low-density amorphous InGaZnO4 (5.24 g/cm³), metal with a share of the trapped electrons at interstitial H (charge -1; with two electrons trapped on metals) by HSE06 on r²SCAN geometries (remark: such values missed their lab check; a learned potential made the glass; some sites may ionize in a larger cell; most sites include a lasting rearrangement of the glass; most sites are probably less stable than at charge +1) -> mean absolute ⁶⁷Zn quadrupolar coupling constant C_Q over 4 sites where that atom is Zn 24.1 MHz, min abs(C_Q) of ⁶⁷Zn over 4 sites where the atom is Zn 11.0 MHz, ⁶⁷Zn NMR quadrupolar coupling magnitude abs(C_Q), highest of 4 Zn sites 42.3 MHz, spread (1 s.d.) in the absolute value of the nuclear quadrupole coupling constant C_Q of ⁶⁷Zn among 4 sites where the atom is zinc 13.1 MHz